Calculated properties

1. MgMo3 in Pm-3n, same cell size and shape as Mo3Zn: PET-OMat-S (machine-learned potential) modulus of rigidity (Hill average) 35.47 GPa, Hill Young's modulus EH 100.9 GPa, single-crystal elastic constant C11 252.2 GPa, single-crystal elastic constant C12 198.1 GPa, single-crystal elastic constant C44 42.49 GPa, Poisson's ratio (Voigt–Reuss–Hill average) 0.422
2. Au15Pt in P-6m2: SevenNet-l3i5 (machine-learned potential) single-crystal elastic constant C44 16.29 GPa, Poisson's ratio (Voigt–Reuss–Hill average) 0.437, polycrystalline longitudinal sound velocity 3.075 km/s, aggregate shear-wave velocity VS 1.032 km/s, Debye temperature from elastic wave velocities 133.4 K